Simulation summary

| Crystal | Space group | Case | Method | Result |
|---|---|---|---|---|
| TaV3Mo4 | Pmmm | Ti-on-vanadium substitution (site 1 of 2), sublattice concentration 1/12 | r²SCAN | density of states within about 0.4 eV of the Fermi level 0.869 states/eV per atom |
| Hf2ZrNbS8 | P-3m1 | - | mBEEF | density of states within about 0.4 eV of the Fermi level 0.210 states/eV per atom |
| KZnSb | P-6m2 | (11-20)-oriented surface, thickness t = 4.5 Å | HSEsol | ionization potential 3.57 eV |
| Mg5MnPt6 | Immm | neutral Pt-on-Mg antisite (site 3 of 3), 24-site supercell | GGA-PBEsol | density of states within about 0.4 eV of the Fermi level 0.337 states/eV per atom; spin polarisation near the Fermi level 9.09 %; net spin moment of the cell 8.815 μB; largest spin moment on one atom 3.821 μB |
| Sc3As2S | Immm | (010) surface, 5.3 Å film | r²SCAN | theoretical band gap 0.00 eV |
| Cr2B | I4/mcm | Co substituting for Cr, 1 in 16 | HSE | substitution energy -0.01 eV |
| In6SnP4As2Sb | C2 | mid pair | r²SCAN | lattice constant a 6.112 Å; lattice constant b 42.48 Å; lattice constant c 6.113 Å; shortest distance between the two Sn atoms 6.049 Å |
| SnGe3 | P2/m | (100) surface, 20.5 Å film, hydrogen-capped | r2SCAN+rVV10 | density of states within about 0.2 eV of the Fermi level 0.017 states/eV per atom |
| TaBSe | R-3m | - | r2SCAN+D3(BJ) | density of states within about 0.4 eV of the Fermi level 0.187 states/eV per atom |
| Sr3Sn2O7 | Cmcm | Si-on-Sn substitution, x_Si = 12.5% | HSE | lattice constant a 20.37 Å; lattice constant b 5.718 Å; lattice constant c 5.664 Å; mean distance from the doped site to its 6 nearest neighbours 1.854 Å; change in volume per atom -2.738 % |
| B7N4P3 | Cm | - | r2SCAN+D3(BJ) | electron effective mass 0.45 m_e |
| TiIrO4 | Pmn21 | (100) surface, 9.2 Å film | r²SCAN | surface energy 2.05 J/m2 |